Calculated properties

| crystal | case | method | remark | core-level Hf 4f7/2 binding-energy shift (relative to the substrate's own line) [eV] |
|---|---|---|---|---|
| fluorinated m-HfO₂(001) with 7.6 bridging F/nm² | surface Hf atom (bonded to 4 O and 2 F, and to F of the adsorbate; 1.5 Å below the adsorbate-free surface's top heavy atom) beside reacted NF3 (split into NO (with O from the slab, with no bond to the surface) and 3 × F (on Hf)), adsorbate coverage of 0.95 per nm² | PBEsol ΔSCF on r2SCAN+rVV10 geometries | its lab check passed, but had no case like this; one of several forms of this termination; the surface is metastable, as it has a lower form; other products may be lower; less sure for a transition metal in a compound | 0.95 |